With hybrid DFT (HSE06), we obtain for CaLa2GeN (P4/mmm, #123) a ΔE_f of -0.96 eV atom⁻¹.
Calculations on Ca2PdIn (P4/mmm) with hybrid DFT (HSE06) yield a ΔE_f of -0.60 eV atom⁻¹.
Calculations on MgCd2Zn2Se5 (I-4m2) with DFT (LDA) yield a ΔE_f of -0.70 eV atom⁻¹.
Calculations on Ag2Hg2P2Se3S5 (P1) with r²SCAN+SOC (remark: doubtful: it includes the strain energy of another functional's geometry) yield a ΔE_f of -0.26 eV atom⁻¹.
With hybrid DFT (HSE06), we obtain for SrSnSeTe (Pmm2, #25) a ΔE_f of -1.17 eV atom⁻¹.
Calculations on germanium ditelluride (GeTe2) (Pbcn, #60) with r²SCAN+SOC (remark: doubtful: it includes the strain energy of another functional's geometry) yield a ΔE_f of 0.10 eV atom⁻¹.
Calculations on CdHg3Se2STe (Cm, #8) with PET-MAD-S 1.6 (machine-learned potential) yield a ΔE_f of -0.35 eV atom⁻¹.
Calculations on Ta3W2Ru (P4/mmm) with hybrid DFT (HSE06) yield a ΔE_f of -0.31 eV atom⁻¹.
With DFT (r2SCAN), we obtain for CaAu2Si2 (I4/mmm, #139) a ΔE_f of -0.51 eV atom⁻¹.
With r²SCAN+SOC, we obtain for Li3Zn (P4/mmm, #123) a ΔE_f of -0.06 eV atom⁻¹.
With MACE-MPA-0 (machine-learned potential), we obtain for Ba3SrNi4Si4 (I4mm, #107) a ΔE_f of -0.46 eV atom⁻¹.
With DFT (PBEsol), we obtain for NaIn2GaBr4 (P2/m, #10) a ΔE_f of -0.89 eV atom⁻¹.
With optPBE-vdW, we obtain for KAg2PS4 (I-42m, #121) a ΔE_f of -0.59 eV atom⁻¹.
With PET-MAD-S 1.6 (machine-learned potential), we obtain for CsRbCaClI3 (Imm2) a ΔE_f of -2.10 eV atom⁻¹.
Calculations on WHfS3Se (P3m1, #156) with DFT (LDA) (remark: doubtful: it includes the strain energy of another functional's geometry) yield a ΔE_f of -1.10 eV atom⁻¹.
Calculations on AgCuIn2 (Amm2, #38) with DFT (PBEsol) yield a ΔE_f of 0.03 eV atom⁻¹.
With MS0, we obtain for HfAlC2 (P4/mmm, #123) a ΔE_f of -0.04 eV atom⁻¹.
With DFT (r2SCAN), we obtain for Ti3In2Al (P4/mmm, #123) a ΔE_f of -0.32 eV atom⁻¹.
With DFT (PBEsol), we obtain for SrSiNb2O8 (C2/m, #12) a ΔE_f of -2.75 eV atom⁻¹.
Calculations on TiOsTl2 (F-43m) with vdW-DF-C09 (remark: doubtful: it includes the strain energy of another functional's geometry) yield a ΔE_f of 0.65 eV atom⁻¹.
Calculations on NaBeAs (P6_3/mmc, #194) with DFT (r2SCAN) yield a ΔE_f of -0.54 eV atom⁻¹.
Calculations on HfTa2V3C6 (P4mm, #99) with SCAN+rVV10 (remark: doubtful: it includes the strain energy of another functional's geometry) yield a ΔE_f of -0.58 eV atom⁻¹.
With optB88-vdW, we obtain for Ca3GeN3 (R-3, #148) a ΔE_f of -1.25 eV atom⁻¹.
With DFT (LDA), we obtain for In3Al2N5 (I-4m2, #119) a ΔE_f of -0.77 eV atom⁻¹.